First-principles data

* V_O + H + F complex near the a-HfO2/a-In3GaZn2O8 interface, 0.5 Å into the amorphous In3GaZn2O8 from interface 1: hybrid DFT (HSE06) (remark: one site in one model; one charge is only metastable; the glass itself may hold the carrier; this method missed its lab check) defect level (+2/0) above EV of a-In3GaZn2O8 2.51 eV
* an O vacancy with added S near the interface of amorphous Al2O3 on amorphous In3GaZn2O8, 0.4 Å into the amorphous Al2O3 from interface 1: TASK (remark: one site in one model; one charge is only metastable; the same calculation in HSE06 missed its lab check) defect level (+3/+2) above EV of a-In3GaZn2O8 -0.40 eV